The reaction O-H* + Ru(EtCp)2 → O-Ru(EtCp)* + EtCpH (Ru(EtCp)2 = bis(ethylcyclopentadienyl)ruthenium) at a full inhibitor layer of pivalic acid (bound by tBuCOOH + OH* → C5H9O2* + H2O; 0.7 per nm²) on methyl-functionalized amorphous SiO$_2$ (model of SiOCH) with 2.8 Si-CH$_3$/nm² and 1.4 OH/nm² (1.45 nm² cell) was studied in rev-vdW-DF2//r²SCAN+rVV10 (remark: not checked against measurements; one patch of a glass that a learned potential made; the slab may have a lower form), where its transition-state energy (relative to the separated reactants) equals 1.80 eV, its activation barrier (from the adsorbed state) equals 2.49 eV, its shift of the transition-state energy by the inhibitor (inhibited less uninhibited surface, each at its best site) equals 0.60 eV, its reaction energy (from the separated reactants to the adsorbed products) equals 0.99 eV and its reaction energy (from the separated reactants to the separated products) equals 2.37 eV.